Compound  Space group  Method  Result
MgCuO2  C2/m  DFT-r2SCAN  G 81 GPa; Young's modulus of elasticity 207 GPa
FeCo8  I4/mmm  r2SCAN, with independent particles  k_film(193 nm) 1.62; n_film(193 nm) 1.21; layer thickness d (OD = 3, λ = 193 nm) 69 nm
LiSi2N3  Cmc2_1  DFT-HSE06  magnetic moment 0.00 μ_B/atom
YSb3Te6  P2_1/m  r2SCAN+rVV10  magnetic moment 0.00 μ_B/atom
Gd4Te7  P2  r2SCAN+rVV10  average volume per atom 30.3 Å^3/atom
CoFe6Si  P4/mmm  revTPSS  ρ 8.08 g/cm³; electronic density of states at the Fermi level N(E_F) 0.72 per eV per atom
BiAcLi  P-6m2  r2SCAN+rVV10, from the Fermi surface  ⟨ħω_p⟩ 1.75 eV
V2MgCuO7  P2/c  r2SCAN+U  ρ 3.69 g/cm³; formation energy ΔE_cp relative to the most competing phases 11 meV per atom